Calculated properties

We ran LAK on r2SCAN geometries on an O atom (bonded to 2 Ga and 1 Zn; 2.79 Å from the defect) at an O vacancy holding one H (charge -1; as H on metal; the missing O was bonded to 1 In, 1 Ga and 1 Zn; nearest metals Zn at 1.6 Å, Ga at 2.0 Å, In at 2.5 Å, Ga at 3.2 Å and Zn at 3.7 Å) in reduced-density amorphous InGaZnO4 (ρ = 4.75 g cm⁻³) (remark: such values missed their lab check; a learned potential made the glass; metals trap two of the electrons, and in HSE06 such forms are almost never as stable as charge +1) and found that its ¹⁷O quadrupole coupling C_Q (eQV_zz/h) is 4.52 MHz.